DFT results

mBJ gives CdSbInS4 in I-4 a calculated band gap of 1.3 eV.
DFT (PBE) gives TiTa2Nb2N5 in C2/m (+0.5% biaxial strain in the (001) plane) a calculated band gap of 0.0 eV.